Simulation summary

Calculations on Fe₅Ge(112̄0) (P3̄m1) (8.0 Å thick layer) with HSE06 (remark: doubtful: it includes the strain energy of another functional's geometry) yield a surface energy of 1.7 J/m2.
Calculations on the neutral Kᵢ defect in monoclinic Rb₂KYF₆ (periodic cell with 40 atoms) with PBEsol yield a largest shift of a host atom of 1.395 Å.
With PBEsol, we obtain for In₂Ga₂AlAs₃Sb₂ (Cm) a volume of 27 Å³/atom.
With MACE-MPA-0 (machine-learned potential), we obtain for NpNi₂Ge₂(100) (I4/mmm) (4.0 Å thick layer) (remark: not the ground state) a surface energy of 1.3 J/m2.
With EV93, we obtain for V₅Cr₄Zn(110) (P4/mmm) (8.2 Å thick layer) a work function of 4.3 eV.
With HSE06, we obtain for the Al_Zn defect in ordered Cd₀.₅Zn₀.₅O (I4̄2d) (on 1 of 8 sublattice sites) (remark: doubtful: it includes the strain energy of another functional's geometry) a substitution energy of -3.7 eV.
With r2SCAN, we obtain for CaAg₂GeS₄ (I222) an electron effective mass of 0.27 m_e.
With PBEsol, we obtain for Cd₃SSe₂ (P6₃mc) a formation energy of -0.6 eV/atom.